DFT results

Within LAK on r2SCAN geometries, a Ga atom (bonded to 4 O; 3.73 Å from the defect) (the lower in coupling of 2 such) at an O vacancy with one H 4.8 Å away (charge -1; as H on metal; the missing O was bonded to 1 In and 2 Zn; the metals nearest to the vacant site are In at 1.4 Å, Zn at 2.0 Å, Zn at 2.5 Å, Zn at 3.1 Å and Zn at 3.3 Å) in amorphous In-Ga-Zn oxide (In:Ga:Zn = 1:1:2) (remark: such values missed their lab check; a learned potential made the glass; metals trap two of the electrons, and in HSE06 such forms are almost never as stable as charge +1) is found to have a ⁷¹Ga C_Q of -18.7 MHz.

A Ga atom (bonded to 4 O at 1.80 to 1.87 Å) (the lower in coupling of 2 such) in a-Ga-Zn-O (cation ratio Ga:Zn = 5:1) (defect-free, quenched sample 3) was studied in LAK on r2SCAN geometries (remark: such values missed their lab check; a learned potential made the glass), where its ⁷¹Ga C_Q equals -12.3 MHz.

A Ga atom (bonded to 4 O; 3.81 Å from the defect) at interstitial H (charge +1; as a hydroxyl; nearest metals Ga at 2.4 Å, In at 2.5 Å, Ga at 2.5 Å, Ga at 2.8 Å and Ga at 3.0 Å) in non-crystalline In–Ga–Zn oxide with [In]:[Ga]:[Zn] = 2:3:1 was studied in r2SCAN (remark: such values missed their lab check; a learned potential made the glass; includes a lasting rearrangement of the glass), where its ⁷¹Ga C_Q equals -12.3 MHz and its quadrupolar asymmetry parameter ηQ equals 0.18.

A Ga atom (bonded to 4 O; 3.72 Å from the defect) at an O vacancy holding one H (charge -1; as H on metal; the missing O was bonded to 2 In and 2 Ga; nearest metals In at 1.8 Å, Ga at 2.0 Å, In at 2.1 Å, Ga at 2.5 Å and Ga at 3.7 Å) in amorphous In-Ga oxide (In:Ga = 1:2) was studied in r2SCAN (remark: such values missed their lab check; a learned potential made the glass; metals trap two of the electrons, and in HSE06 such forms are almost never as stable as charge +1), where its ⁷¹Ga C_Q equals -17.1 MHz and its quadrupolar asymmetry parameter ηQ equals 0.80.

A Ga atom (bonded to 4 O; 2.72 Å from the defect) at interstitial H (charge +1; as a hydroxyl; nearest metals In at 2.5 Å, Ga at 2.5 Å, Ga at 2.7 Å, Ga at 3.1 Å and Ga at 3.1 Å) in a-In-Ga-O (cation ratio In:Ga = 1:1) was studied in r2SCAN (remark: such values missed their lab check; a learned potential made the glass; includes a lasting rearrangement of the glass), where its ⁷¹Ga C_Q equals 16.4 MHz and its quadrupolar asymmetry parameter ηQ equals 0.33.

Within HSE06 on r2SCAN geometries, a Ga atom (bonded to 4 O; 3.53 Å from the defect) at an O vacancy with two H 4.0 and 5.8 Å away (charge +2; as one H on metal and a hydroxyl; the missing O was bonded to 3 Ga; the metals nearest to the vacant site are Ga at 2.1 Å, Ga at 2.2 Å, Ga at 2.6 Å, Ga at 2.8 Å and Ga at 3.0 Å) in a-In-Ga-O (cation ratio In:Ga = 1:5) (remark: such values missed their lab check; a learned potential made the glass; includes a lasting rearrangement of the glass; the sign means little, as η is near 1) is found to have a ⁷¹Ga C_Q of 20.7 MHz.

A Ga atom (bonded to 4 O; 3.30 Å from the defect) at an O vacancy (charge +2; the missing O was bonded to 2 Ga and 2 Zn; nearest metals Ga at 1.7 Å, Zn at 2.1 Å, Ga at 2.5 Å, Zn at 2.7 Å and Ga at 3.1 Å) in low-density non-crystalline InGaZnO4 (mass density 4.75 g/cm³) was studied in HSE06 on r2SCAN geometries (remark: such values missed their lab check; a learned potential made the glass; includes a lasting rearrangement of the glass), where its ⁷¹Ga C_Q equals 27.3 MHz.

A Ga atom (bonded to 4 O; 2.91 Å from the defect) at an O vacancy holding one H (charge -1; as H on metal; the missing O was bonded to 2 In and 2 Zn; nearest metals In at 1.4 Å, In at 2.3 Å, Zn at 2.4 Å, Zn at 3.1 Å and Zn at 3.1 Å) in amorphous In-Ga-Zn oxide (In:Ga:Zn = 2:1:3) was studied in LAK on r2SCAN geometries (remark: such values missed their lab check; a learned potential made the glass; it may ionize in a larger cell; metals trap two of the electrons, and in HSE06 such forms are almost never as stable as charge +1), where its ⁷¹Ga C_Q equals 19.5 MHz.